Computed values

an O vacancy in amorphous In-Ga-Zn oxide (In:Ga:Zn = 2:1:1), 171-atom sample no. 8
functional: HSE06 + transition-state theory with r²SCAN prefactors
remark: a learned potential made the glass; not checked against measurements
log10 of the defect diffusivity in cm²/s, charge +2, 100 °C: -23.5
log10 of the defect diffusivity in cm²/s, charge +2, 200 °C: -19.0
log10 of the defect diffusivity in cm²/s, charge +2, 300 °C: -16.0
log10 of the defect diffusivity in cm²/s, charge +2, 400 °C: -14.0

oxygen vacancy (V_O) in amorphous indium zinc oxide with In:Zn = 1:1, simulation cell of 162 atoms, sample ID 6
functional: HSE06 (relaxed in HSE06) + transition-state theory with r²SCAN prefactors
remark: a learned potential made the glass; not checked against measurements
lg(D / cm² s⁻¹) at 100 °C, Fermi level at E$_C$, with trapping at charge 0: -18.8
lg(D / cm² s⁻¹) at 200 °C, Fermi level at E$_C$, with trapping at charge 0: -15.3
lg(D / cm² s⁻¹) at 300 °C, Fermi level at E$_C$, with trapping at charge 0: -13.0
lg(D / cm² s⁻¹) at 400 °C, Fermi level at E$_C$, with trapping at charge 0: -11.4

hydrogen interstitial (H_i) in a-In-Ga-Zn-O with In:Ga:Zn = 1:2:1, simulation cell of 171 atoms, sample ID 5
functional: r²SCAN + transition-state theory
remark: a learned potential made the glass; the activation energy is too high, to judge by measurements
lg(D / cm² s⁻¹) at 100 °C, Fermi level at E$_C$, with trapping at charge -1: -16.0
lg(D / cm² s⁻¹) at 200 °C, Fermi level at E$_C$, with trapping at charge -1: -13.0
lg(D / cm² s⁻¹) at 300 °C, Fermi level at E$_C$, with trapping at charge -1: -11.0
lg(D / cm² s⁻¹) at 400 °C, Fermi level at E$_C$, with trapping at charge -1: -9.7

hydrogen interstitial (H_i) in a-In-Ga-Zn-O with In:Ga:Zn = 1:1:4, simulation cell of 156 atoms, sample ID 6
functional: HSE06 + transition-state theory with r²SCAN prefactors
remark: a learned potential made the glass; the activation energy is too high, to judge by measurements
log10 of the defect diffusivity in cm²/s, charge +1, 100 °C: -17.1
log10 of the defect diffusivity in cm²/s, charge +1, 200 °C: -13.7
log10 of the defect diffusivity in cm²/s, charge +1, 300 °C: -11.4
log10 of the defect diffusivity in cm²/s, charge +1, 400 °C: -9.9

oxygen vacancy (V_O) in amorphous indium gallium zinc oxide with In:Ga:Zn = 5:1:3, simulation cell of 168 atoms, sample ID 5
functional: HSE06 + transition-state theory with r²SCAN prefactors
remark: a learned potential made the glass; not checked against measurements
lg(D / cm² s⁻¹) at 100 °C, Fermi level at E$_C$, with trapping at charge 0: -20.0
lg(D / cm² s⁻¹) at 200 °C, Fermi level at E$_C$, with trapping at charge 0: -16.0
lg(D / cm² s⁻¹) at 300 °C, Fermi level at E$_C$, with trapping at charge 0: -13.4
lg(D / cm² s⁻¹) at 400 °C, Fermi level at E$_C$, with trapping at charge 0: -11.6

oxygen vacancy (V_O) in amorphous indium gallium zinc oxide with In:Ga:Zn = 3:1:1, simulation cell of 168 atoms, sample ID 8
functional: DD-PBE0 + transition-state theory with r²SCAN prefactors
remark: a learned potential made the glass; not checked against measurements
log10 of the defect diffusivity in cm²/s, charge +2, 100 °C: -23.2
log10 of the defect diffusivity in cm²/s, charge +2, 200 °C: -18.7
log10 of the defect diffusivity in cm²/s, charge +2, 300 °C: -15.8
log10 of the defect diffusivity in cm²/s, charge +2, 400 °C: -13.8

H interstitial in amorphous Ga-Zn-O (Ga:Zn = 1:1), simulation cell of 162 atoms, sample ID 3
functional: HSE06 + transition-state theory with r²SCAN prefactors
remark: a learned potential made the glass; the activation energy is too high, to judge by measurements; the highest saddle's energy is only estimated
log10 of the defect diffusivity in cm²/s, charge +1, 100 °C: -18.3
log10 of the defect diffusivity in cm²/s, charge +1, 200 °C: -14.5
log10 of the defect diffusivity in cm²/s, charge +1, 300 °C: -12.0
log10 of the defect diffusivity in cm²/s, charge +1, 400 °C: -10.3

hydrogen interstitial (H_i) in a-In-Ga-Zn-O with In:Ga:Zn = 2:3:1, simulation cell of 174 atoms, sample ID 8
functional: HSE06 + transition-state theory with r²SCAN prefactors
remark: a learned potential made the glass; the activation energy is too high, to judge by measurements
log10 of the defect diffusivity in cm²/s, charge +1, 100 °C: -18.6
log10 of the defect diffusivity in cm²/s, charge +1, 200 °C: -14.9
log10 of the defect diffusivity in cm²/s, charge +1, 300 °C: -12.6
log10 of the defect diffusivity in cm²/s, charge +1, 400 °C: -10.9

oxygen vacancy (V_O) in amorphous indium gallium oxide with In:Ga = 2:1, simulation cell of 180 atoms, sample ID 8
functional: r²SCAN + transition-state theory
remark: a learned potential made the glass; not checked against measurements; the highest saddle's energy is only estimated
log10 of the defect diffusivity in cm²/s, charge +2, 100 °C: -15.7
log10 of the defect diffusivity in cm²/s, charge +2, 200 °C: -13.0
log10 of the defect diffusivity in cm²/s, charge +2, 300 °C: -11.3
log10 of the defect diffusivity in cm²/s, charge +2, 400 °C: -10.0

H interstitial in amorphous Ga-Zn-O (Ga:Zn = 1:5), simulation cell of 150 atoms, sample ID 5
functional: HSE06 (relaxed in HSE06) + transition-state theory with r²SCAN prefactors
remark: a learned potential made the glass; the activation energy is too high, to judge by measurements
log10 of the defect diffusivity in cm²/s, charge +1, 100 °C: -18.2
log10 of the defect diffusivity in cm²/s, charge +1, 200 °C: -14.3
log10 of the defect diffusivity in cm²/s, charge +1, 300 °C: -11.8
log10 of the defect diffusivity in cm²/s, charge +1, 400 °C: -10.1

oxygen vacancy (V_O) in a-Ga$_2$O$_3$, simulation cell of 180 atoms, sample ID 3
functional: r²SCAN + transition-state theory
remark: a learned potential made the glass; not checked against measurements
lg(D / cm² s⁻¹) at 100 °C, Fermi level at E$_C$, with trapping at charge 0: -25.1
lg(D / cm² s⁻¹) at 200 °C, Fermi level at E$_C$, with trapping at charge 0: -20.1
lg(D / cm² s⁻¹) at 300 °C, Fermi level at E$_C$, with trapping at charge 0: -16.8
lg(D / cm² s⁻¹) at 400 °C, Fermi level at E$_C$, with trapping at charge 0: -14.5

H interstitial in amorphous In-Ga-O (In:Ga = 1:1), simulation cell of 180 atoms, sample ID 4
functional: HISS + transition-state theory with r²SCAN prefactors
remark: a learned potential made the glass; the activation energy is too high, to judge by measurements
lg(D / cm² s⁻¹) at 100 °C, Fermi level at E$_C$, with trapping at charge -1: -21.0
lg(D / cm² s⁻¹) at 200 °C, Fermi level at E$_C$, with trapping at charge -1: -16.7
lg(D / cm² s⁻¹) at 300 °C, Fermi level at E$_C$, with trapping at charge -1: -14.0
lg(D / cm² s⁻¹) at 400 °C, Fermi level at E$_C$, with trapping at charge -1: -12.0

hydrogen interstitial (H_i) in a-In-Ga-Zn-O with In:Ga:Zn = 1:1:2, simulation cell of 162 atoms, sample ID 7
functional: DD-PBE0 + transition-state theory with r²SCAN prefactors
remark: a learned potential made the glass; the activation energy is too high, to judge by measurements; corrected for the glass's own relaxation
log10 of the defect diffusivity in cm²/s, charge +1, 100 °C: -18.1
log10 of the defect diffusivity in cm²/s, charge +1, 200 °C: -14.5
log10 of the defect diffusivity in cm²/s, charge +1, 300 °C: -12.1
log10 of the defect diffusivity in cm²/s, charge +1, 400 °C: -10.5

an O vacancy in amorphous InGaZnO4 (cooled at 3 K/ps), 168-atom sample no. 5
functional: HSE06 + transition-state theory with r²SCAN prefactors
remark: a learned potential made the glass; not checked against measurements
lg(D / cm² s⁻¹) at 100 °C, Fermi level at E$_C$, with trapping at charge 0: -23.4
lg(D / cm² s⁻¹) at 200 °C, Fermi level at E$_C$, with trapping at charge 0: -18.6
lg(D / cm² s⁻¹) at 300 °C, Fermi level at E$_C$, with trapping at charge 0: -15.5
lg(D / cm² s⁻¹) at 400 °C, Fermi level at E$_C$, with trapping at charge 0: -13.4

H interstitial in amorphous In-Zn-O (In:Zn = 5:1), simulation cell of 174 atoms, sample ID 3
functional: HISS + transition-state theory with r²SCAN prefactors
remark: a learned potential made the glass; the activation energy is too high, to judge by measurements; corrected for the glass's own relaxation
log10 of the defect diffusivity in cm²/s, charge +1, 100 °C: -16.7
log10 of the defect diffusivity in cm²/s, charge +1, 200 °C: -13.4
log10 of the defect diffusivity in cm²/s, charge +1, 300 °C: -11.3
log10 of the defect diffusivity in cm²/s, charge +1, 400 °C: -9.8

hydrogen interstitial (H_i) in a-In-Ga-Zn-O with In:Ga:Zn = 3:2:1, mean over samples
functional: HSE06 + transition-state theory with r²SCAN prefactors
remark: a learned potential made the glass; the activation energy is too high, to judge by measurements
lg(D / cm² s⁻¹) at 100 °C, Fermi level at E$_C$, with trapping at charge -1: -17.4
lg(D / cm² s⁻¹) at 200 °C, Fermi level at E$_C$, with trapping at charge -1: -14.0
lg(D / cm² s⁻¹) at 300 °C, Fermi level at E$_C$, with trapping at charge -1: -11.8
lg(D / cm² s⁻¹) at 400 °C, Fermi level at E$_C$, with trapping at charge -1: -10.2